Calculated properties

When polar orthorhombic (Pca21) ZrO2 with Sc on 6.25% of the cation sites and compensating vacancies on 1.56% of the O sites ((001) film at 0% biaxial strain, one quasi-random Zr30Sc2O63 cell) is calculated with r2SCAN+rVV10, the effective coordination number of Sc is 6.2, the mean bond length of Sc is 2.139 Å, the effective coordination number of Zr is 6.7, the mean bond length of Zr is 2.143 Å, the effective coordination number of O is 3.4 and the mean bond length of O is 2.142 Å.

We ran r2SCAN+rVV10 on polar orthorhombic Hf₀.₅Zr₀.₅O₂ (space group 29) with cation-site Sc at 6.25% and compensating O vacancies on 1.56% of the O sublattice (film orientation (001), -3% biaxial strain, Hf₁₅Zr₁₅Sc₂O₆₃ simulation cell, one quasi-random structure) and found that its effective coordination number of Sc is 6.2, its mean bond length of Sc is 2.109 Å, its effective coordination number of Hf is 6.7, its mean bond length of Hf is 2.105 Å, its effective coordination number of Zr is 6.7 and its mean bond length of Zr is 2.118 Å.

We ran r2SCAN+rVV10 on Sc- and Ta-codoped o-Hf₀.₅Zr₀.₅O₂ (Pca2₁), Sc at 12.5% and Ta at 12.5% of the cation sublattice (stress-free, Hf₁₂Zr₁₂Sc₄Ta₄O₆₄ SQS supercell, one configuration) and found that its effective coordination number of Sc is 6.6, its mean bond length of Sc is 2.153 Å, its effective coordination number of Hf is 6.7, its mean bond length of Hf is 2.129 Å, its effective coordination number of Zr is 6.7 and its mean bond length of Zr is 2.140 Å.

When polar orthorhombic (Pca21) HfO2 with Sc on 12.5% of the cation sites and compensating vacancies on 3.12% of the O sites ((001) film at +2% biaxial strain, one quasi-random Hf28Sc4O62 cell) is calculated with r2SCAN+rVV10, the effective coordination number of Sc is 5.8, the mean bond length of Sc is 2.132 Å, the effective coordination number of Hf is 6.5, the mean bond length of Hf is 2.137 Å, the effective coordination number of O is 3.4 and the mean bond length of O is 2.137 Å.